Ca4RhAu (P4/mmm) by r2SCAN meta-GGA -> mean atomic volume 28.8 Å³ per atom
monoclinic Y₃IrSn₃ intermetallic (C2/m, No. 12) by r2SCAN meta-GGA -> mean atomic volume 25.0 Å³ per atom
orthorhombic Hf₂Pd₈P (hafnium palladium phosphide) (Immm, No. 71) by r2SCAN meta-GGA -> mean atomic volume 15.8 Å³ per atom
Yb4AmO(BO3)3 (Cm) by r2SCAN meta-GGA -> mean atomic volume 12.9 Å³ per atom
monoclinic La₆RhIr₂ intermetallic (C2/c, No. 15) by r2SCAN meta-GGA -> mean atomic volume 33.2 Å³ per atom
orthorhombic ZnMnCrS₄ (zinc manganese chromium sulfide) (Imma, No. 74) by r2SCAN meta-GGA -> mean atomic volume 18.2 Å³ per atom
rhombohedral Tl₃MnSc₃S₈ (thallium manganese scandium sulfide) (R3̄m, No. 166) by r2SCAN meta-GGA -> mean atomic volume 23.9 Å³ per atom
trigonal LiLaZn₂H₈ (lithium lanthanum zinc hydride) (P3̄, No. 147) by r2SCAN meta-GGA -> mean atomic volume 10.9 Å³ per atom
monoclinic Na₃U₂VSe₆ (sodium uranium vanadium selenide) (C2/m, No. 12) by r2SCAN meta-GGA -> mean atomic volume 25.1 Å³ per atom
rhombohedral LuPt₂Cu₃ intermetallic (R3m, No. 160) by r2SCAN meta-GGA -> mean atomic volume 14.8 Å³ per atom
Y3NiAl3Si2 (P-62m) by r2SCAN meta-GGA -> mean atomic volume 18.8 Å³ per atom
orthorhombic Sr₂Au₃Ga₄Si₂ (strontium gold gallium silicide) (Cmmm, No. 65) by r2SCAN meta-GGA -> mean atomic volume 21.0 Å³ per atom
rhombohedral K₃Cr₃TiO₈ (potassium chromium titanium oxide) (R3̄m, No. 166) by r2SCAN+U -> mean atomic volume 12.7 Å³ per atom
tetragonal TaPd₅As (tantalum palladium arsenide) (P4/mmm, No. 123) by r2SCAN meta-GGA -> mean atomic volume 16.0 Å³ per atom
tetragonal NaCeO₂ (sodium cerium oxide) (I4₁/amd, No. 141) by r2SCAN+U -> mean atomic volume 15.7 Å³ per atom
hexagonal La₆NiIn₂ intermetallic (P6̄2m, No. 189) by r2SCAN meta-GGA -> mean atomic volume 31.6 Å³ per atom
monoclinic K₃Tl₂AcO₆ (potassium thallium actinium oxide) (C2/m, No. 12) by r2SCAN meta-GGA -> mean atomic volume 17.2 Å³ per atom
tetragonal MnPd₁₄Sn intermetallic (P4/mmm, No. 123) by r2SCAN meta-GGA -> mean atomic volume 15.2 Å³ per atom
orthorhombic BeGaVO₄ (beryllium gallium vanadium oxide) (Cmcm, No. 63) by r2SCAN+U -> mean atomic volume 9.4 Å³ per atom
trigonal Mn₁₁Ta₄O₂₁ (manganese tantalum oxide) (P3̄c1, No. 165) by r2SCAN+U -> mean atomic volume 11.8 Å³ per atom
monoclinic Ca₆Si₂O (P2₁/c, No. 14) by r2SCAN meta-GGA -> mean atomic volume 24.9 Å³ per atom
orthorhombic HfFeB₄ (hafnium iron boride) (Cmmm, No. 65) by r2SCAN meta-GGA -> mean atomic volume 8.6 Å³ per atom
tetragonal Y₂TiPd₉ intermetallic (P4/mmm, No. 123) by r2SCAN meta-GGA -> mean atomic volume 16.4 Å³ per atom
cubic HfFe intermetallic (Pm3̄m, No. 221) by r2SCAN meta-GGA -> mean atomic volume 15.4 Å³ per atom